Calculated properties

Q: What does DFT-PBEsol give for rhombohedral ordered CdS0.5Se0.5 [R-3m, No. 166]?
A: The density is 6.623 g/cm³, the mean distance to the nearest neighbour is 2.744 Å, the lattice constant a is 3.902 Å, the lattice constant c is 19.16 Å and the shortest distance from Cd to another atom is 2.726 Å.

Task: estimate the rev-vdW-DF2 result for trigonal InBNP [P3m1, No. 156].
Answer: density 5.126 g/cm³, mean distance to the nearest neighbour 2.083 Å, lattice constant a 2.923 Å, lattice constant c 14.94 Å and mean distance from the In site to its first shell of neighbours 2.931 Å

Task: estimate the DFT-PBEsol result for Ru2Ni2GeSi3 [Pm].
Answer: density 7.636 g/cm³, mean distance to the nearest neighbour 2.354 Å, lattice constant a 5.546 Å, lattice constant b 3.004 Å, lattice constant c 6.219 Å and β of the conventional cell 90.55 °

Q: What does DFT-PBEsol give for rhombohedral NdAl2BO6 [R32, No. 155] (remark: not the ground state)?
A: The density is 5.233 g/cm³, the mean distance to the nearest neighbour is 1.700 Å, the lattice constant a is 4.923 Å, the lattice constant c is 13.84 Å and the mean distance from the Nd site to its 3 nearest neighbours is 2.150 Å.

Task: estimate the DFT-PBE result for cubic MgCd2 [Fd-3m, No. 227].
Answer: density 6.025 g/cm³, mean distance to the nearest neighbour 3.062 Å, lattice constant a 8.190 Å and mean distance from the Cd site to its 6 nearest neighbours 2.896 Å

Task: estimate the DFT-PBE result for Cr2HfAlN4 [P2/m].
Answer: density 7.891 g/cm³, mean distance to the nearest neighbour 2.101 Å, lattice constant a 5.118 Å, lattice constant b 3.041 Å, lattice constant c 5.266 Å and β of the conventional cell 110.2 °

Q: What does DFT-PBEsol give for InGa5Sb6 [Cm]?
A: The density is 5.595 g/cm³, the mean distance to the nearest neighbour is 2.656 Å, the lattice constant a is 16.24 Å, the lattice constant b is 4.356 Å, the lattice constant c is 10.42 Å and the β of the conventional cell is 105.9 °.

Task: estimate the DFT-PBEsol result for tetragonal ordered Si0.5Ge0.5 [I-4m2, No. 119].
Answer: density 5.041 g/cm³, mean distance to the nearest neighbour 2.570 Å, lattice constant a 4.959 Å, lattice constant c 2.698 Å and mean distance from the Si site to its 6 nearest neighbours 2.612 Å

Q: What does DFT-PBE give for cubic perovskite BaNbO3 [Pm-3m] (+1.5% uniaxial strain along [110])?
A: The density is 6.559 g/cm³, the mean distance to the nearest neighbour is 2.230 Å, the shortest distance from O to its first shell of neighbours is 2.054 Å, the longest distance from O to its first shell of neighbours is 2.070 Å and the mean transverse strain is -0.421 %.

Q: What does DFT (LDA) give for cubic indium suboxide (In2O) [Pn-3m, No. 224] (remark: doubtful)?
A: The density is 6.651 g/cm³.
Measurements on In2O (phase not stated) find a density of 6.99 g/cm³.

Q: What does DFT-PBE give for rhombohedral V2CN [R-3m, No. 166]?
A: The density is 5.980 g/cm³, the mean distance to the nearest neighbour is 2.049 Å, the lattice constant a is 2.930 Å, the lattice constant c is 14.34 Å and the mean distance from the V site to its 6 nearest neighbours is 2.072 Å.

Task: estimate the DFT-PBE result for rhombohedral Re3FeSi4 [R3, No. 146].
Answer: density 11.40 g/cm³, mean distance to the nearest neighbour 2.380 Å, lattice constant a 6.708 Å, lattice constant c 8.153 Å and mean distance from the Re site to its 13 nearest neighbours 2.714 Å

Q: What does DFT-PBE give for orthorhombic ordered Hf0.25Zr0.25Ti0.5Se2 [Amm2, No. 38]?
A: The density is 6.031 g/cm³, the mean distance to the nearest neighbour is 2.628 Å, the lattice constant a is 4.605 Å, the lattice constant b is 8.996 Å, the lattice constant c is 13.26 Å and the mean distance from the Se site to its 2 nearest neighbours is 2.634 Å.

Q: What does DFT-PBEsol give for trigonal MnVAsP [P3m1, No. 156]?
A: The density is 6.549 g/cm³, the mean distance to the nearest neighbour is 2.344 Å, the lattice constant a is 3.191 Å, the lattice constant c is 6.090 Å and the mean distance from the P site to its 6 nearest neighbours is 2.336 Å.

Task: estimate the DFT-PBEsol result for trigonal ZrSiCSn [P3m1, No. 156].
Answer: density 5.781 g/cm³, mean distance to the nearest neighbour 2.221 Å, lattice constant a 3.243 Å, lattice constant c 23.66 Å and mean distance from the Zr site to its first shell of neighbours 2.904 Å

Q: What does DFT-r2SCAN give for tetragonal MgPbS2 [P4/mmm, No. 123]?
A: The density is 5.381 g/cm³, the mean distance to the nearest neighbour is 2.834 Å, the lattice constant a is 4.012 Å, the lattice constant c is 5.667 Å and the mean distance from the Pb site to its 6 nearest neighbours is 2.836 Å.

Task: estimate the DFT-PBEsol result for monoclinic Al3Sn [C2/m, No. 12].
Answer: density 4.293 g/cm³, mean distance to the nearest neighbour 2.859 Å, lattice constant a 5.201 Å, lattice constant b 3.123 Å, lattice constant c 9.796 Å and β of the conventional cell 103.9 °

Q: What does DFT-PBE give for orthorhombic hafnium silicate (HfSiO4) [Cmmm, No. 65]?
A: The density is 7.232 g/cm³, the mean distance to the nearest neighbour is 1.862 Å, the lattice constant a is 6.371 Å, the lattice constant b is 6.563 Å, the lattice constant c is 2.971 Å and the mean distance from the Si site to its 6 nearest neighbours is 1.855 Å.
In experiments on HfSiO4 (hafnon, I41/amd), the density is 6.97 g/cm³ (calculated from X-ray cell, synthetic).

Q: What does DFT-PBEsol give for tetragonal PdPtNi6 [P4/mmm, No. 123]?
A: The density is 11.69 g/cm³, the mean distance to the nearest neighbour is 2.541 Å, the lattice constant a is 3.594 Å, the lattice constant c is 7.188 Å and the mean distance from the Pd site to its 12 nearest neighbours is 2.542 Å.

Task: estimate the DFT-PBEsol result for trigonal HgCd2S2Se [P3m1, No. 156].
Answer: density 6.015 g/cm³, mean distance to the nearest neighbour 2.550 Å, lattice constant a 4.198 Å, lattice constant c 10.28 Å and mean distance from the Cd site to its 4 nearest neighbours 2.578 Å

Task: estimate the DFT-PBEsol result for orthorhombic ordered GeZr0.5Hf0.5O3 [Pmm2, No. 25].
Answer: density 6.203 g/cm³, mean distance to the nearest neighbour 2.045 Å, lattice constant a 3.992 Å, lattice constant b 7.986 Å, lattice constant c 4.291 Å and mean distance from the Hf site to its first shell of neighbours 1.914 Å

Task: estimate the DFT-PBE result for tetragonal In2AgSn [P4/mmm, No. 123].
Answer: density 7.877 g/cm³, mean distance to the nearest neighbour 3.106 Å, lattice constant a 3.312 Å, lattice constant c 8.766 Å and mean distance from the Ag site to its 12 nearest neighbours 3.129 Å

Task: estimate the DFT-PBEsol result for orthorhombic ZrGe3O8 [Pmmm, No. 47].
Answer: density 5.839 g/cm³, mean distance to the nearest neighbour 1.914 Å, lattice constant a 2.971 Å, lattice constant b 6.437 Å, lattice constant c 6.499 Å and mean distance from the Ge site to its 6 nearest neighbours 1.931 Å

Q: What does DFT-PBE give for trigonal Cs2BaTiS4 [P-3m1, No. 164]?
A: The density is 3.967 g/cm³, the mean distance to the nearest neighbour is 2.979 Å, the lattice constant a is 4.096 Å, the lattice constant c is 16.69 Å and the mean distance from the Ti site to its 6 nearest neighbours is 2.625 Å.

Q: What does DFT-PBEsol give for trigonal ordered HgS0.5Se0.25Te0.25 [P3m1, No. 156] (ordering with P3m1 symmetry, 10% of pairs unlike)?
A: The density is 7.799 g/cm³, the mean distance to the nearest neighbour is 2.609 Å, the lattice constant a is 4.314 Å and the lattice constant c is 28.34 Å.

Task: estimate the DFT-PBE result for BAs [Fm-3m].
Answer: density 5.794 g/cm³, mean distance to the nearest neighbour 2.307 Å, lattice constant a 4.615 Å and shortest distance from B to another atom 2.307 Å
In the lab, BAs (zincblende, F-43m) shows a density of 5.22 g/cm³ (300 K).

Task: estimate the DFT-PBE result for In7PAs6 [R3m].
Answer: density 5.228 g/cm³, mean distance to the nearest neighbour 2.656 Å, lattice constant a 4.353 Å, lattice constant c 74.58 Å and mean distance from the In site to its 4 nearest neighbours 2.665 Å

Task: estimate the DFT-PBEsol result for GeHfO4 [P21/m].
Answer: density 4.929 g/cm³, mean distance to the nearest neighbour 1.829 Å, lattice constant a 6.122 Å, lattice constant b 3.893 Å, lattice constant c 8.908 Å and β of the conventional cell 90.10 °

Task: estimate the DFT-PBEsol result for monoclinic ordered GaP0.25As0.5Sb0.25 [Cm, No. 8].
Answer: density 5.157 g/cm³, mean distance to the nearest neighbour 2.424 Å, lattice constant a 13.41 Å, lattice constant b 4.047 Å, lattice constant c 7.008 Å and β of the conventional cell 100.0 °

Task: estimate the DFT-r2SCAN result for Mg3CdGe2Si2N8 [P1].
Answer: density 4.498 g/cm³, mean distance to the nearest neighbour 1.861 Å, lattice constant a 5.147 Å, lattice constant b 5.428 Å, lattice constant c 6.592 Å and mean distance from the Cd site to its 4 nearest neighbours 2.227 Å

Task: estimate the r2SCAN+D3(BJ) result for Al2NP [P3m1].
Answer: density 3.001 g/cm³, mean distance to the nearest neighbour 2.105 Å, lattice constant a 3.326 Å, lattice constant c 17.15 Å and mean distance from the Al site to its first shell of neighbours 2.134 Å

Q: What does DFT-PBEsol give for SnO2 [P42/nmc]?
A: The density is 7.313 g/cm³, the lattice constant a is 3.562 Å and the lattice constant c is 5.394 Å.
In the lab, SnO2 (tetragonal, hexagonal or orthorhombic) shows a density of 6.95 g/cm³.